Calculated properties

When the fourth transition state in the aqueous cleavage of the Ge-N bond of Ge(OH)3-NHGeH3 (a cluster model of germanium oxynitride) by OH⁻ (3 further explicit waters, etchant at 1 mol/L, associative path; at this point: Ge-N breaks) is calculated with ωB97M-V/SMD//B3LYP-D4, the Wiberg bond index of the Ge–N bond to the leaving group is 0.23, the IAO net charge q(Ge) of the central atom is 1.66 e and the intrinsic atomic orbital (IAO) charge of the departing nitrogen is -0.90 e.
We ran ωB97M-V/SMD//B3LYP-D4 on the third transition state in the aqueous cleavage of the Ge-N bond of Ge(OH)3-NH2 (a cluster model of the oxidised surface of a nitride of Ge) by acid hydrolysis with H3O⁺ (3 further explicit waters, etchant at 1 mol/L, associative path; at this point: Ge-N breaks) and found that its Wiberg bond index of the Ge–N bond to the leaving group is 0.07, its IAO net charge q(Ge) of the central atom is 1.79 e and its intrinsic atomic orbital (IAO) charge of the departing nitrogen is -0.86 e.